{"compound": "reaction Ti(N(CH3)2)2Cl* → Ti(N(CH3)2)2* + Cl* on Si/Ti-terminated C54-TiSi2(131) (axes a < b < c)", "method": "rev-vdW-DF2", "remark": "the barrier may be too low, as DFT didn't follow the whole path", "Ti–Cl distance in the transition state, breaking bond [Å]": 3.86, "ν_imag of the transition state (magnitude, slab frozen) [cm⁻¹]": 34, "net adsorbate charge at the transition state from Bader analysis [e]": -0.10, "zero-point vibrational energy correction to the forward reaction barrier [eV]": -0.06}